{"compound": "intermetallic Ni10InSn5", "space_group": "#71", "method": "DFT (r2SCAN)", "average nearest-neighbor distance around Sn (CN = 12) [Å]": 2.748}
{"compound": "intermetallic Zn3Al", "space_group": "#123", "system": "point defect Cu_{Zn} (next to 4 Al and 8 Zn), site fraction 1/24", "method": "hybrid DFT (HSE06)", "density of states within about 0.4 eV of the Fermi energy [states/eV per atom]": 0.263}
{"compound": "cesium scandium cadmium chloride (CsScCdCl6)", "space_group": "#149", "system": "(11-20) slab, slab thickness = 10.0 Å", "method": "DFT (r2SCAN)", "surface formation energy [J m-2]": 0.22}
{"compound": "intermetallic CrAu8Ag2", "space_group": "#2", "system": "(001) slab, slab thickness = 7.6 Å", "method": "DFT (PBEsol)", "remark": "not the ground state", "average nearest-neighbor distance ⟨dNN⟩ [Å]": 2.752, "slab thickness between the outermost nuclei [Å]": 6.450, "closest atom–atom distance [Å]": 2.721}
{"compound": "CoTi2S4", "space_group": "C2/m", "system": "(100) surface, 16.4 Å film", "method": "DFT (PBEsol)", "vacuum work function [eV]": 3.28}
{"compound": "SnGe5C2", "space_group": "#8", "system": "point defect P_{C} (next to 4 Ge), site fraction 1/8", "method": "hybrid DFT (HSE06)", "density of states within about 0.4 eV of the Fermi energy [states/eV per atom]": 0.102}
{"compound": "cadmium zinc sulfide (CdZnS2)", "space_group": "#31", "system": "(100) slab, slab thickness = 5.9 Å", "method": "DFT (PBEsol)", "CBM depth below vacuum [eV]": 3.83}
{"compound": "Ta2VRu5", "space_group": "Pbam", "system": "(100) surface, 8.0 Å film", "method": "DFT (PBEsol)", "surface formation energy [J m-2]": 3.25}
{"compound": "MgCdSSe", "space_group": "#123", "system": "(110) slab, slab thickness = 13.6 Å", "method": "HISS", "calculated Eg [eV]": 1.16}
{"compound": "intermetallic Pt4NiAg", "space_group": "#123", "method": "EAM (force field)", "remark": "without LO-TO splitting", "highest Γ-point phonon frequency [cm^-1]": 230}
{"compound": "RbC3O3", "space_group": "#12", "system": "point defect Vac_{Rb} (q = 0), 28-atom simulation cell", "method": "DFT (PBEsol)", "total spin magnetic moment of the cell [μ_B]": 0.999, "highest spin magnetic moment among all atomic sites [μ_B]": 0.086}
{"compound": "TiS2", "system": "Nb substituting for Ti in a sheet, 1 in 12", "method": "DFT (PBEsol)", "vacuum work function [eV]": 5.63}
{"compound": "silver copper indium sulfide (Ag2CuInS4)", "space_group": "#82", "method": "r2SCAN+D3(BJ)-ATM", "remark": "doubtful: it includes the strain energy of another functional's geometry", "enthalpy of formation [eV/atom]": -0.35}
{"compound": "Ba2P7I", "space_group": "#11", "system": "point defect Vac_{P} (q = 0) (site 5 of 5), 40-atom simulation cell", "method": "MN15", "calculated maximum gap around the Fermi energy [eV]": 2.992, "calculated E_LUMO − E_HOMO [eV]": 2.992, "total spin magnetic moment of the cell [μ_B]": 1, "highest spin magnetic moment among all atomic sites [μ_B]": 0.318}
{"compound": "Sc2GeSe4", "space_group": "#160", "system": "point defect Vac_{Se} (q = 0) (site 4 of 4), 28-atom supercell, elemental reference states", "method": "rVV10", "formation energy E_f [eV]": 3.68}
{"compound": "MgCN2", "space_group": "I-42d", "system": "(110) surface, 15.8 Å film", "method": "DFT (PBEsol)", "remark": "doubtful: the cells may differ in a second way, such as a distortion that only some of them made, so their differences needn't come from the stated change", "surface formation energy [J m-2]": 0.28}